Relaxed structures from a DFT study of interstitial He at the Si core of the Frank partial of vacancy type in SiC (P63mc)

They can include metastable forms and reference structures, such as a clean host or a free molecule. Learned potentials proposed many of the starting structures, and made any amorphous part.

The defect in the perfect supercell (C384HeSi384), relaxed in r2SCAN:
769
Lattice="15.992 -20.1532 0 15.992 20.1532 0 0 0 12.3107" pbc="T T T"
C 17.771 -15.735 0
C 10.66 -13.226 0
C 21.323 -13.227 0
Si 14.215 -12.592 -0.001
Si 19.546 -12.595 0
C 8.884 -10.701 0
C 14.215 -10.699 0
C 19.546 -10.7 0
Si 10.661 -10.076 0
Si 15.992 -10.076 0
Si 21.323 -10.077 0
C 10.661 -8.188 0
C 15.992 -8.187 0
C 21.323 -8.189 0
Si 7.108 -7.558 0
Si 12.438 -7.557 0
Si 17.769 -7.557 0
Si 23.099 -7.558 0
C 7.109 -5.664 0
C 12.438 -5.663 0
C 17.769 -5.662 0
C 23.099 -5.664 0
Si 5.332 -5.041 0
Si 10.662 -5.039 0
Si 15.992 -5.039 0
Si 21.322 -5.039 0
Si 26.652 -5.042 -0.001
C 5.333 -3.152 0
C 10.662 -3.151 0
C 15.992 -3.15 0
C 21.322 -3.151 0
Si 3.556 -2.522 0
Si 8.886 -2.52 0
Si 14.215 -2.519 0
Si 19.545 -2.52 0
Si 24.873 -2.521 -0.001
C 8.886 -0.625 0
C 14.215 -0.625 0
C 19.544 -0.625 0
Si 5.334 -0.001 -0.001
Si 10.662 -0.001 0
Si 15.992 -0.001 0
Si 21.321 -0.001 0
C 5.332 1.887 0
C 10.662 1.887 0
C 15.992 1.887 0
C 21.321 1.887 0
Si 7.109 2.518 0
Si 12.439 2.519 0
Si 17.768 2.519 0
Si 23.098 2.519 0
Si 28.425 2.522 0
C 7.108 4.413 0
C 12.438 4.413 0
C 17.769 4.413 0
C 23.099 4.413 0
Si 5.332 5.037 0
Si 10.662 5.037 0
Si 15.992 5.037 0
Si 21.322 5.037 0
Si 26.652 5.039 -0.001
C 10.662 6.926 0
C 15.992 6.925 0
C 21.322 6.926 0
Si 8.885 7.557 0
Si 14.215 7.556 0
Si 19.546 7.556 0
Si 24.876 7.558 0
C 8.884 9.451 0
C 14.215 9.451 0
C 19.546 9.451 0
Si 10.661 10.075 0
Si 15.992 10.075 0
Si 21.323 10.075 0
C 10.661 11.963 0
C 15.992 11.963 0
C 21.323 11.963 0
Si 12.438 12.594 0
Si 17.769 12.594 0
C 12.437 14.488 0
C 17.77 14.488 0
Si 15.992 15.113 -0.001
Si 15.103 -17.575 1.539
C 15.103 -15.71 1.539
Si 13.32 -15.106 1.539
Si 18.659 -15.113 1.539
C 13.325 -13.22 1.539
C 18.658 -13.225 1.539
Si 11.548 -12.593 1.539
Si 16.882 -12.592 1.539
C 11.549 -10.699 1.539
C 16.881 -10.699 1.539
C 22.211 -10.701 1.539
Si 7.996 -10.078 1.539
Si 13.326 -10.076 1.539
Si 18.658 -10.076 1.539
C 7.996 -8.189 1.539
C 13.327 -8.188 1.539
C 18.657 -8.188 1.539
C 23.988 -8.19 1.539
Si 9.773 -7.558 1.539
Si 15.104 -7.557 1.539
Si 20.434 -7.558 1.539
Si 25.764 -7.559 1.539
C 9.774 -5.663 1.539
C 15.104 -5.662 1.539
C 20.434 -5.663 1.539
C 25.764 -5.665 1.539
Si 7.997 -5.04 1.539
Si 13.327 -5.039 1.539
Si 18.657 -5.039 1.539
Si 23.987 -5.04 1.539
C 2.67 -3.157 1.539
C 7.997 -3.151 1.539
C 13.327 -3.15 1.539
C 18.657 -3.15 1.539
C 23.986 -3.151 1.539
C 29.316 -3.151 1.539
Si 6.221 -2.52 1.539
Si 11.55 -2.519 1.539
Si 16.88 -2.519 1.539
Si 22.209 -2.52 1.539
Si 27.534 -2.529 1.539
C 0.903 -0.635 1.539
C 6.221 -0.626 1.539
C 11.55 -0.625 1.539
C 16.88 -0.625 1.539
C 22.208 -0.625 1.539
C 27.512 -0.635 1.539
Si 2.67 -0.003 1.539
Si 7.997 -0.001 1.539
Si 13.327 -0.001 1.539
Si 18.656 -0.001 1.539
Si 23.984 -0.001 1.539
Si 29.264 -0.021 1.539
He 31.095 0.636 1.539
C 2.666 1.888 1.539
C 7.997 1.887 1.539
C 13.327 1.887 1.539
C 18.657 1.888 1.539
C 23.985 1.887 1.539
C 29.303 1.898 1.539
Si 4.442 2.518 1.539
Si 9.774 2.519 1.539
Si 15.104 2.519 1.539
Si 20.433 2.519 1.539
Si 25.762 2.518 1.539
C 4.443 4.414 1.539
C 9.773 4.413 1.539
C 15.104 4.413 1.539
C 20.434 4.413 1.539
C 25.764 4.414 1.539
Si 7.997 5.037 1.539
Si 13.327 5.037 1.539
Si 18.657 5.037 1.539
Si 23.987 5.037 1.539
C 7.996 6.926 1.539
C 13.327 6.925 1.539
C 18.657 6.925 1.539
C 23.988 6.926 1.539
Si 6.219 7.557 1.539
Si 11.55 7.556 1.539
Si 16.88 7.556 1.539
Si 22.211 7.557 1.539
C 11.55 9.451 1.539
C 16.881 9.451 1.539
C 22.211 9.451 1.539
Si 7.996 10.075 1.539
Si 13.327 10.075 1.539
Si 18.657 10.075 1.539
C 13.327 11.963 1.539
C 18.658 11.963 1.539
Si 15.103 12.595 1.539
Si 20.435 12.593 1.539
C 15.103 14.49 1.539
C 20.436 14.487 1.539
Si 13.326 15.113 1.539
Si 18.66 15.111 1.539
Si 16.887 17.63 1.539
C 16 -18.255 3.09
Si 17.771 -17.631 3.082
C 17.771 -15.735 3.078
Si 15.996 -15.106 3.084
C 10.66 -13.226 3.078
C 15.993 -13.22 3.079
C 21.323 -13.227 3.078
Si 14.215 -12.592 3.079
Si 19.546 -12.595 3.078
C 8.884 -10.701 3.078
C 14.215 -10.699 3.078
C 19.546 -10.7 3.078
Si 10.661 -10.076 3.078
Si 15.992 -10.076 3.078
Si 21.323 -10.077 3.078
C 10.661 -8.188 3.078
C 15.992 -8.187 3.078
C 21.323 -8.189 3.078
Si 7.108 -7.558 3.078
Si 12.438 -7.557 3.078
Si 17.769 -7.557 3.078
Si 23.099 -7.558 3.078
C 7.109 -5.664 3.078
C 12.438 -5.663 3.078
C 17.769 -5.662 3.078
C 23.099 -5.664 3.078
Si 5.332 -5.041 3.078
Si 10.662 -5.039 3.078
Si 15.992 -5.039 3.078
Si 21.322 -5.039 3.078
Si 26.652 -5.042 3.079
C 5.333 -3.152 3.078
C 10.662 -3.151 3.078
C 15.992 -3.15 3.078
C 21.322 -3.151 3.078
C 26.65 -3.154 3.079
Si 3.556 -2.522 3.078
Si 8.886 -2.52 3.078
Si 14.215 -2.519 3.078
Si 19.545 -2.52 3.078
Si 24.873 -2.521 3.079
C 3.558 -0.626 3.08
C 8.886 -0.625 3.078
C 14.215 -0.625 3.078
C 19.544 -0.625 3.078
C 24.869 -0.626 3.08
C 30.2 -0.635 3.089
Si 0.027 -0.021 3.123
Si 5.334 -0.001 3.078
Si 10.662 -0.001 3.078
Si 15.992 -0.001 3.078
Si 21.321 -0.001 3.078
Si 26.642 -0.001 3.084
C 5.332 1.887 3.078
C 10.662 1.887 3.078
C 15.992 1.887 3.078
C 21.321 1.887 3.078
C 26.648 1.887 3.079
Si 7.109 2.518 3.078
Si 12.439 2.519 3.078
Si 17.768 2.519 3.078
Si 23.098 2.519 3.078
Si 28.425 2.522 3.077
C 7.108 4.413 3.078
C 12.438 4.413 3.078
C 17.769 4.413 3.078
C 23.099 4.413 3.078
C 28.429 4.418 3.079
Si 5.332 5.037 3.078
Si 10.662 5.037 3.078
Si 15.992 5.037 3.078
Si 21.322 5.037 3.078
Si 26.652 5.039 3.078
C 10.662 6.926 3.078
C 15.992 6.925 3.078
C 21.322 6.926 3.078
Si 8.885 7.557 3.078
Si 14.215 7.556 3.078
Si 19.546 7.556 3.078
Si 24.876 7.558 3.078
C 8.884 9.451 3.078
C 14.215 9.451 3.078
C 19.546 9.451 3.078
Si 10.661 10.075 3.078
Si 15.992 10.075 3.078
Si 21.323 10.075 3.078
C 10.661 11.963 3.078
C 15.992 11.963 3.078
C 21.323 11.963 3.078
Si 12.438 12.594 3.078
Si 17.769 12.594 3.078
C 12.437 14.488 3.078
C 17.77 14.488 3.078
Si 15.992 15.113 3.078
C 15.993 17.002 3.079
Si 14.212 17.63 3.083
Si 15.106 -17.631 4.619
C 15.103 -15.735 4.618
Si 13.326 -15.113 4.618
Si 18.659 -15.114 4.617
C 13.326 -13.224 4.617
C 18.658 -13.225 4.617
Si 11.549 -12.595 4.617
Si 16.882 -12.592 4.618
C 11.55 -10.7 4.617
C 16.881 -10.699 4.617
C 22.211 -10.702 4.617
Si 7.996 -10.078 4.617
Si 13.326 -10.076 4.617
Si 18.658 -10.076 4.617
C 7.996 -8.189 4.617
C 13.327 -8.188 4.617
C 18.657 -8.188 4.617
C 23.988 -8.19 4.617
Si 9.773 -7.558 4.617
Si 15.103 -7.557 4.617
Si 20.434 -7.558 4.617
Si 25.764 -7.559 4.617
C 9.774 -5.663 4.617
C 15.104 -5.662 4.617
C 20.434 -5.663 4.617
C 25.764 -5.665 4.617
Si 7.997 -5.04 4.617
Si 13.327 -5.039 4.617
Si 18.657 -5.039 4.617
Si 23.987 -5.04 4.617
C 2.669 -3.154 4.617
C 7.997 -3.151 4.617
C 13.327 -3.15 4.617
C 18.657 -3.15 4.617
C 23.986 -3.152 4.617
C 29.316 -3.157 4.619
Si 6.221 -2.52 4.617
Si 11.55 -2.519 4.617
Si 16.88 -2.519 4.617
Si 22.209 -2.52 4.617
Si 27.54 -2.522 4.617
C 0.904 -0.635 4.639
C 6.222 -0.625 4.617
C 11.551 -0.625 4.616
C 16.88 -0.625 4.617
C 22.208 -0.625 4.617
C 27.537 -0.626 4.618
Si 2.677 -0.001 4.621
Si 7.998 -0.001 4.617
Si 13.327 -0.001 4.616
Si 18.656 -0.001 4.617
Si 23.983 -0.001 4.618
Si 29.316 -0.003 4.619
C 2.67 1.887 4.619
C 7.997 1.887 4.617
C 13.327 1.887 4.616
C 18.657 1.888 4.617
C 23.985 1.887 4.617
C 29.318 1.888 4.616
Si 4.445 2.519 4.617
Si 9.774 2.519 4.617
Si 15.104 2.519 4.617
Si 20.433 2.519 4.617
Si 25.762 2.519 4.618
C 4.443 4.414 4.617
C 9.774 4.413 4.617
C 15.104 4.413 4.617
C 20.434 4.413 4.617
C 25.764 4.414 4.617
Si 7.997 5.037 4.617
Si 13.327 5.037 4.616
Si 18.657 5.037 4.617
Si 23.987 5.037 4.617
C 7.996 6.926 4.617
C 13.327 6.925 4.616
C 18.657 6.925 4.617
C 23.988 6.926 4.617
Si 6.22 7.557 4.617
Si 11.55 7.556 4.617
Si 16.88 7.556 4.616
Si 22.211 7.557 4.617
C 11.55 9.451 4.617
C 16.881 9.451 4.616
C 22.211 9.451 4.617
Si 7.996 10.075 4.617
Si 13.327 10.074 4.617
Si 18.657 10.075 4.617
C 13.326 11.963 4.617
C 18.658 11.963 4.617
Si 15.103 12.594 4.616
Si 20.435 12.594 4.617
C 15.103 14.488 4.617
C 20.436 14.488 4.617
Si 13.325 15.11 4.618
Si 18.659 15.111 4.617
Si 16.884 17.624 4.622
C 15.993 -18.266 6.158
Si 17.77 -17.635 6.156
C 17.769 -15.739 6.155
Si 15.992 -15.114 6.156
C 10.661 -13.227 6.155
C 15.993 -13.225 6.156
C 21.323 -13.227 6.155
Si 14.215 -12.594 6.156
Si 19.547 -12.595 6.156
C 8.884 -10.701 6.155
C 14.215 -10.7 6.155
C 19.546 -10.701 6.156
Si 10.661 -10.077 6.155
Si 15.992 -10.076 6.156
Si 21.323 -10.078 6.155
C 10.662 -8.189 6.155
C 15.992 -8.188 6.155
C 21.323 -8.189 6.155
Si 7.108 -7.558 6.155
Si 12.438 -7.557 6.155
Si 17.769 -7.557 6.155
Si 23.099 -7.559 6.155
C 7.109 -5.664 6.155
C 12.439 -5.663 6.155
C 17.769 -5.663 6.155
C 23.099 -5.664 6.155
Si 5.332 -5.041 6.155
Si 10.662 -5.039 6.155
Si 15.992 -5.039 6.155
Si 21.322 -5.04 6.155
Si 26.652 -5.041 6.156
C 5.333 -3.152 6.156
C 10.662 -3.151 6.155
C 15.992 -3.15 6.155
C 21.321 -3.151 6.156
C 26.652 -3.152 6.156
Si 3.557 -2.522 6.156
Si 8.886 -2.52 6.155
Si 14.215 -2.519 6.155
Si 19.545 -2.52 6.155
Si 24.875 -2.52 6.156
C 3.561 -0.627 6.158
C 8.887 -0.625 6.155
C 14.215 -0.625 6.155
C 19.544 -0.625 6.156
C 24.874 -0.625 6.156
C 30.208 -0.627 6.157
Si 0 -0.002 6.163
Si 5.336 -0.001 6.156
Si 10.663 -0.001 6.155
Si 15.992 -0.001 6.155
Si 21.32 -0.001 6.156
Si 26.651 -0.002 6.156
C 5.334 1.887 6.156
C 10.662 1.887 6.155
C 15.992 1.887 6.155
C 21.321 1.888 6.156
C 26.652 1.888 6.156
Si 7.11 2.519 6.156
Si 12.439 2.519 6.155
Si 17.768 2.519 6.155
Si 23.098 2.519 6.156
Si 28.43 2.519 6.155
C 7.109 4.413 6.155
C 12.439 4.413 6.155
C 17.769 4.413 6.155
C 23.099 4.413 6.155
C 28.43 4.414 6.156
Si 5.332 5.037 6.155
Si 10.662 5.037 6.155
Si 15.992 5.037 6.155
Si 21.322 5.037 6.155
Si 26.653 5.037 6.156
C 10.661 6.925 6.155
C 15.992 6.925 6.155
C 21.322 6.926 6.155
Si 8.885 7.557 6.155
Si 14.215 7.556 6.155
Si 19.546 7.556 6.155
Si 24.876 7.557 6.155
C 8.884 9.451 6.155
C 14.215 9.451 6.155
C 19.546 9.451 6.155
Si 10.661 10.074 6.155
Si 15.992 10.074 6.155
Si 21.323 10.075 6.155
C 10.661 11.963 6.155
C 15.992 11.963 6.155
C 21.323 11.963 6.155
Si 12.438 12.593 6.156
Si 17.769 12.593 6.155
C 12.437 14.487 6.156
C 17.769 14.488 6.155
Si 15.991 15.11 6.156
C 15.992 16.998 6.157
Si 14.214 17.631 6.156
Si 15.103 -17.634 7.694
C 15.103 -15.739 7.694
Si 13.326 -15.115 7.694
Si 18.658 -15.116 7.694
C 13.327 -13.226 7.694
C 18.658 -13.227 7.694
Si 11.55 -12.596 7.694
Si 16.881 -12.594 7.694
C 11.55 -10.701 7.694
C 16.881 -10.7 7.694
C 22.211 -10.702 7.694
Si 7.996 -10.078 7.694
Si 13.327 -10.077 7.694
Si 18.658 -10.077 7.694
C 7.996 -8.189 7.694
C 13.327 -8.188 7.694
C 18.657 -8.188 7.694
C 23.988 -8.19 7.694
Si 9.773 -7.558 7.694
Si 15.103 -7.557 7.694
Si 20.434 -7.558 7.694
Si 25.764 -7.559 7.694
C 9.774 -5.663 7.694
C 15.104 -5.662 7.694
C 20.434 -5.663 7.694
C 25.764 -5.665 7.694
Si 7.997 -5.04 7.694
Si 13.327 -5.039 7.694
Si 18.657 -5.039 7.694
Si 23.987 -5.04 7.694
C 2.667 -3.152 7.694
C 7.998 -3.151 7.694
C 13.327 -3.15 7.694
C 18.657 -3.151 7.694
C 23.986 -3.151 7.694
C 29.318 -3.153 7.694
Si 6.222 -2.521 7.694
Si 11.551 -2.519 7.694
Si 16.88 -2.519 7.694
Si 22.21 -2.52 7.694
Si 27.541 -2.521 7.694
C 0.892 -0.627 7.694
C 6.224 -0.626 7.694
C 11.551 -0.625 7.694
C 16.88 -0.625 7.694
C 22.209 -0.625 7.694
C 27.541 -0.626 7.694
Si 2.669 -0.002 7.694
Si 8 -0.001 7.694
Si 13.327 -0.001 7.694
Si 18.656 -0.001 7.694
Si 23.985 -0.001 7.694
Si 29.318 -0.001 7.694
C 2.668 1.887 7.694
C 7.998 1.887 7.694
C 13.327 1.887 7.694
C 18.656 1.888 7.694
C 23.986 1.888 7.694
C 29.318 1.888 7.694
Si 4.444 2.518 7.694
Si 9.774 2.519 7.694
Si 15.104 2.519 7.694
Si 20.433 2.519 7.694
Si 25.764 2.519 7.694
C 4.443 4.413 7.694
C 9.774 4.413 7.694
C 15.104 4.413 7.694
C 20.433 4.413 7.694
C 25.764 4.414 7.694
Si 7.997 5.037 7.694
Si 13.327 5.037 7.694
Si 18.657 5.037 7.694
Si 23.987 5.037 7.694
C 7.996 6.926 7.694
C 13.327 6.925 7.694
C 18.657 6.925 7.694
C 23.988 6.926 7.694
Si 6.22 7.557 7.694
Si 11.55 7.556 7.694
Si 16.88 7.556 7.694
Si 22.211 7.557 7.694
C 11.55 9.45 7.694
C 16.881 9.451 7.694
C 22.211 9.451 7.694
Si 7.996 10.075 7.694
Si 13.327 10.074 7.694
Si 18.657 10.074 7.694
C 13.326 11.962 7.694
C 18.658 11.963 7.694
Si 15.103 12.593 7.694
Si 20.435 12.594 7.694
C 15.102 14.487 7.694
C 20.435 14.489 7.694
Si 13.325 15.111 7.694
Si 18.658 15.112 7.694
Si 16.881 17.631 7.694
C 15.993 -18.266 9.23
Si 17.77 -17.635 9.232
C 17.769 -15.739 9.233
Si 15.992 -15.114 9.232
C 10.661 -13.227 9.233
C 15.993 -13.225 9.232
C 21.323 -13.227 9.233
Si 14.215 -12.594 9.233
Si 19.547 -12.595 9.233
C 8.884 -10.701 9.233
C 14.215 -10.7 9.233
C 19.546 -10.701 9.233
Si 10.661 -10.077 9.233
Si 15.992 -10.076 9.233
Si 21.323 -10.078 9.233
C 10.662 -8.189 9.233
C 15.992 -8.188 9.233
C 21.322 -8.189 9.233
Si 7.108 -7.558 9.233
Si 12.438 -7.557 9.233
Si 17.769 -7.557 9.233
Si 23.099 -7.559 9.233
C 7.109 -5.664 9.233
C 12.439 -5.663 9.233
C 17.769 -5.663 9.233
C 23.099 -5.664 9.233
Si 5.332 -5.041 9.233
Si 10.662 -5.039 9.233
Si 15.992 -5.039 9.233
Si 21.322 -5.04 9.233
Si 26.652 -5.041 9.232
C 5.333 -3.152 9.233
C 10.662 -3.151 9.233
C 15.992 -3.15 9.233
C 21.321 -3.151 9.233
C 26.652 -3.152 9.232
Si 3.557 -2.522 9.232
Si 8.886 -2.52 9.233
Si 14.215 -2.519 9.233
Si 19.545 -2.52 9.233
Si 24.875 -2.52 9.233
C 3.561 -0.627 9.23
C 8.887 -0.625 9.233
C 14.215 -0.625 9.233
C 19.544 -0.625 9.233
C 24.874 -0.625 9.232
C 30.208 -0.627 9.231
Si 0 -0.002 9.225
Si 5.336 -0.001 9.232
Si 10.663 -0.001 9.233
Si 15.992 -0.001 9.233
Si 21.32 -0.001 9.232
Si 26.651 -0.002 9.232
C 5.334 1.887 9.232
C 10.662 1.887 9.233
C 15.992 1.887 9.233
C 21.321 1.888 9.233
C 26.652 1.888 9.233
Si 7.11 2.519 9.233
Si 12.439 2.519 9.233
Si 17.768 2.519 9.233
Si 23.098 2.519 9.232
Si 28.43 2.519 9.234
C 7.109 4.413 9.233
C 12.439 4.413 9.233
C 17.769 4.413 9.233
C 23.099 4.413 9.233
C 28.43 4.414 9.233
Si 5.332 5.037 9.233
Si 10.662 5.037 9.233
Si 15.992 5.037 9.233
Si 21.322 5.037 9.233
Si 26.653 5.037 9.233
C 10.661 6.925 9.233
C 15.992 6.925 9.233
C 21.322 6.926 9.233
Si 8.885 7.557 9.233
Si 14.215 7.556 9.233
Si 19.546 7.556 9.233
Si 24.876 7.557 9.233
C 8.884 9.451 9.233
C 14.215 9.451 9.233
C 19.546 9.451 9.233
Si 10.661 10.074 9.233
Si 15.992 10.074 9.233
Si 21.323 10.075 9.233
C 10.661 11.963 9.233
C 15.992 11.963 9.233
C 21.323 11.963 9.233
Si 12.438 12.593 9.233
Si 17.769 12.593 9.233
C 12.437 14.487 9.232
C 17.769 14.488 9.233
Si 15.991 15.11 9.232
C 15.992 16.998 9.231
Si 14.214 17.631 9.232
C 0.904 -0.635 10.749
Si 15.106 -17.631 10.769
C 15.103 -15.735 10.771
Si 13.326 -15.113 10.771
Si 18.659 -15.114 10.771
C 13.326 -13.224 10.771
C 18.658 -13.225 10.771
Si 11.549 -12.595 10.772
Si 16.882 -12.592 10.77
C 11.55 -10.7 10.772
C 16.881 -10.699 10.771
C 22.211 -10.702 10.772
Si 7.996 -10.078 10.772
Si 13.326 -10.076 10.771
Si 18.658 -10.076 10.771
C 7.996 -8.189 10.772
C 13.327 -8.188 10.772
C 18.657 -8.188 10.772
C 23.988 -8.19 10.772
Si 9.773 -7.558 10.772
Si 15.103 -7.557 10.772
Si 20.434 -7.558 10.772
Si 25.764 -7.559 10.771
C 9.774 -5.663 10.772
C 15.104 -5.662 10.772
C 20.434 -5.663 10.772
C 25.764 -5.665 10.771
Si 7.997 -5.04 10.772
Si 13.327 -5.039 10.772
Si 18.657 -5.039 10.772
Si 23.987 -5.04 10.771
C 2.669 -3.154 10.771
C 7.998 -3.151 10.772
C 13.327 -3.15 10.772
C 18.657 -3.15 10.772
C 23.986 -3.152 10.771
C 29.316 -3.157 10.769
Si 6.221 -2.52 10.772
Si 11.55 -2.519 10.772
Si 16.88 -2.519 10.772
Si 22.209 -2.52 10.771
Si 27.54 -2.522 10.771
C 6.222 -0.625 10.771
C 11.551 -0.625 10.772
C 16.88 -0.625 10.772
C 22.208 -0.625 10.771
C 27.537 -0.626 10.771
Si 2.677 -0.001 10.767
Si 7.998 -0.001 10.772
Si 13.327 -0.001 10.772
Si 18.656 -0.001 10.772
Si 23.983 -0.001 10.77
Si 29.316 -0.003 10.77
C 2.67 1.887 10.77
C 7.997 1.887 10.772
C 13.327 1.887 10.772
C 18.657 1.888 10.772
C 23.985 1.887 10.771
C 29.318 1.888 10.772
Si 4.445 2.519 10.771
Si 9.774 2.519 10.772
Si 15.104 2.519 10.772
Si 20.433 2.519 10.772
Si 25.762 2.519 10.771
C 4.443 4.414 10.771
C 9.774 4.413 10.772
C 15.104 4.413 10.772
C 20.434 4.413 10.772
C 25.764 4.414 10.771
Si 7.997 5.037 10.772
Si 13.327 5.037 10.772
Si 18.657 5.037 10.772
Si 23.987 5.037 10.772
C 7.996 6.926 10.772
C 13.327 6.925 10.772
C 18.657 6.925 10.772
C 23.988 6.926 10.772
Si 6.22 7.557 10.772
Si 11.55 7.556 10.772
Si 16.88 7.556 10.772
Si 22.211 7.557 10.772
C 11.55 9.451 10.772
C 16.881 9.451 10.772
C 22.211 9.451 10.772
Si 7.996 10.075 10.772
Si 13.327 10.074 10.772
Si 18.657 10.075 10.772
C 13.326 11.963 10.772
C 18.658 11.963 10.772
Si 15.103 12.594 10.772
Si 20.435 12.594 10.772
C 15.103 14.488 10.772
C 20.436 14.488 10.772
Si 13.325 15.11 10.77
Si 18.659 15.111 10.772
Si 16.884 17.624 10.767
C 16 -18.255 12.298
Si 17.771 -17.631 12.307
Si 15.996 -15.106 12.305
C 15.993 -13.22 12.309
C 26.65 -3.154 12.309
C 3.558 -0.626 12.309
C 24.869 -0.626 12.309
C 30.2 -0.635 12.299
Si 0.027 -0.021 12.265
Si 26.642 -0.001 12.305
C 26.648 1.887 12.309
C 28.429 4.418 12.309
C 15.993 17.002 12.309
Si 14.212 17.63 12.305
